We ran DFT-r2SCAN on an Ag<sub>Ge</sub> center in alpha-germanium telluride (R3m) (sublattice concentration 1/16) and found that its ΔE<sub>sub</sub> is 0.02 eV.

We ran HISS on a (110) slab of Cs<sub>2</sub>RbGaF<sub>6</sub> (Fm-3m) (film 9.7 angstroms in thickness) and found that its calculated E<sub>g</sub>^dir is 7.881 eV.

When a (100) slab of magnesium selenite (MgSeO<sub>3</sub>) (Pnma) (film 5.9 angstroms in thickness) is calculated with DFT-HSE06, the valence band maximum below the vacuum level is 7.52 eV.

We ran r2SCAN+rVV10 on Cu3Au-type Ni<sub>3</sub>In and found that its density of states N(E) averaged over approximately E<sub>F</sub> ± 0.4 eV is 0.724 states/eV per atom, its degree of spin polarisation around E<sub>F</sub> is -53.15 % and its largest local magnetic moment (spin contribution) is 0.353 μB.

We ran DFT-PBEsol on NiSnTe4 (P2/m) and found that its lattice parameter along the a axis is 5.302 angstrom, its unit cell dimension b is 4.018 angstrom and its c-axis lattice parameter is 7.223 angstrom.

We ran r2SCAN+D3(BJ) on an atomically thin sheet of Te<sub>2</sub>SeO<sub>7</sub> (Pmn2<sub>1</sub>) (1-layer slab) and found that its harmonic average of the effective mass of holes over crystal directions is 1.695 m_e.

When a V<sub>Sr</sub><sup>0</sup> center in Ba<sub>3</sub>SrMg<sub>8</sub> (R3m) (cell size N<sub>atoms</sub> = 48) is calculated with WC, the density of states N(E) averaged over approximately E<sub>F</sub> ± 0.4 eV is 0.875 states/eV per atom.

When a (100) slab of HfFe<sub>4</sub>Ge<sub>2</sub> (P4<sub>2</sub>/mnm) (film 10.4 angstroms in thickness) is calculated with HSE12s, the total magnetic moment per atom is 1.69 Bohr magnetons per atom.

When a (0001) slab of Fe<sub>6</sub>Ga (R-3m) (film 17.1 angstroms in thickness) is calculated with DFT-PBEsol, the total magnetic moment per atom is 1.94 Bohr magnetons per atom.

We ran rMS-RPBEl on PdAuSb<sub>4</sub> (P4/mmm) and found that its density of states N(E) averaged over approximately E<sub>F</sub> ± 0.4 eV is 0.375 states/eV per atom.

When a Cd<sub>Ga</sub> center (site 2 of 7) in Ga<sub>7</sub>AlP<sub>4</sub>As<sub>4</sub> (R3m) (14.3% Cd substitution) is calculated with TPSS, the calculated HOMO-LUMO gap is 0.000 eV.

We ran DD-RSH-CAM on a Mg<sub>Zn</sub> center (site 1 of 2) in HgZn<sub>2</sub>S<sub>3</sub> (R3m) (sublattice concentration 1/8) and found that its calculated largest energy gap near the Fermi level is 2.212 eV and its calculated HOMO-LUMO gap is 2.212 eV.

We ran DFT-PBEsol on a Sn<sub>Si</sub> center (site 2 of 3) in Y<sub>2</sub>RuIr<sub>3</sub>Si<sub>4</sub> (P-4m2) (sublattice concentration 1/16) and found that its density of states N(E) averaged over approximately E<sub>F</sub> ± 0.4 eV is 0.497 states/eV per atom.

We ran OFR2 on Zn<sub>3</sub>S<sub>2</sub>Te (P3m1) (remark: doubtful: it includes the strain energy of another functional's geometry) and found that its formation enthalpy is -0.70 eV per atom.

When a (100) slab of TiRu<sub>4</sub>Ge<sub>3</sub> (I4/mmm) (film 8.5 angstroms in thickness) is calculated with DFT-r2SCAN, the mean distance to the closest neighbouring atom is 2.520 angstrom, the distance between the top and bottom atomic planes of the slab is 6.804 angstrom and the minimum interatomic distance is 2.440 angstrom.

When Sr<sub>2</sub>HfSe<sub>4</sub> (P2<sub>1</sub>/m) is calculated with DFT-HSE06, the calculated energy gap is 2.96 eV.

When a (010) slab of Ti<sub>2</sub>VSi<sub>2</sub>Ge (Cmmm) (film 8.6 angstroms in thickness) is calculated with DFT-HSE06 (remark: doubtful: it includes the strain energy of another functional's geometry), the surface energy σ is 1.17 J/m².

We ran DFT-PBEsol on Tl<sub>2</sub>ZrCl<sub>4</sub>Br<sub>2</sub> (C2/m) and found that its mean atomic volume is 29.2 Å3/atom.

We ran DFT-r2SCAN on the (001) surface of Ag2Te3 (Immm) (5.0 Å film) and found that its calculated energy gap is 0.00 eV.

We ran PBEsol+DMFT on a Mn_Hg center in SnHgCu2Te4 (I-42m) (1-in-4 replacement) and found that its largest long-lived d-shell local moment in the paramagnetic state is 4.796 μB and its max. instantaneous d moment is 4.819 μB.

When a Mg<sub>In</sub><sup>0</sup> center in MgIn<sub>2</sub> (I4/mmm) (Mg-rich environment, 27 atoms per supercell) is calculated with MS2 (remark: doubtful: it includes the strain energy of another functional's geometry), the defect formation energy is -0.27 eV.

We ran DFT-PBEsol on In2AlGa5P6Sb2 (Cm) and found that its formation enthalpy is -0.21 eV per atom.

When Ti<sub>3</sub>TaW<sub>4</sub> (Cmm2) is calculated with r2SCAN+D3(BJ) (remark: doubtful: it includes the strain energy of another functional's geometry), the formation enthalpy is 0.00 eV per atom.

When lithium orthoniobate (Li<sub>3</sub>NbO<sub>4</sub>) (Pmn2<sub>1</sub>) is calculated with r2SCAN+D3(BJ)-ATM (remark: doubtful), the harmonic average of the effective mass of holes over crystal directions is 3.503 m_e.

We ran TM on a (010) slab of Fe<sub>2</sub>HfSi<sub>2</sub> (Pbcm) (film 3.5 angstroms in thickness) (remark: doubtful: it includes the strain energy of another functional's geometry) and found that its surface energy σ is 2.94 J/m².

When a V<sub>Co</sub><sup>0</sup> center (site 11 of 11) in Co<sub>11</sub>Pd<sub>3</sub>Ni<sub>2</sub> (Pm) (relative to the pure elements, supercell of 32 atoms) is calculated with DFT-PBEsol, the defect formation energy is 1.77 eV.

We ran MACE-MPA-0 (machine-learned potential) on an O<sub>i</sub><sup>0</sup> center in BaIn<sub>2</sub>O<sub>4</sub> (Fd-3m) (relative to the pure elements, supercell of 28 atoms) and found that its defect formation energy is 0.31 eV.

We ran AM05 on Ti<sub>2</sub>MoSb (P4/mmm) and found that its density of states N(E) averaged over approximately E<sub>F</sub> ± 0.4 eV is 0.737 states/eV per atom.

When a Cd<sub>i</sub><sup>0</sup> center in Cd<sub>5</sub>ZnSTe<sub>5</sub> (Pmm2) (relative to the pure elements, supercell of 24 atoms) is calculated with DFT-PBEsol (remark: doubtful), the defect formation energy is 1.67 eV.

We ran rVV10 on SnPtS2Se2 (Cm) and found that its minimum optical phonon frequency ω<sub>min</sub> at the Γ point (imaginary modes negative) is 80.83 cm^-1.

When a Sr<sub>Dy</sub> center in Ba<sub>3</sub>Dy<sub>2</sub>O<sub>5</sub>Cl<sub>2</sub> (Fmmm) (sublattice concentration 1/4) is calculated with DFT-PBEsol, the density of states N(E) averaged over approximately E<sub>F</sub> ± 0.4 eV is 0.561 states/eV per atom, the degree of spin polarisation around E<sub>F</sub> is -100 %, the total spin moment m<sub>s</sub> of the cell is 16 μB and the largest local magnetic moment (spin contribution) is 5.045 μB.

When a Sc<sub>Ga</sub><sup>0</sup> center in Sc<sub>2</sub>AgGa (Fm-3m) (cell size N<sub>atoms</sub> = 32) is calculated with r2SCAN+SOC, the density of states N(E) averaged over approximately E<sub>F</sub> ± 0.4 eV is 0.924 states/eV per atom.